## aqueous InCl2(H2O)-OIn(OH)2(H2O), before any attack on the bond shown by the dash
ωB97M-V/SMD//B3LYP-D4 results
In(central)–O(leaving) Wiberg index: 0.41
charge of the central In in Knizia's intrinsic atomic orbital scheme: 1.39 e
partial charge on the leaving oxygen from intrinsic atomic orbital analysis: -0.90 e
energy of the highest occupied molecular orbital: -10.834 eV
lowest unoccupied molecular orbital (LUMO) energy (state may be diffuse): -0.277 eV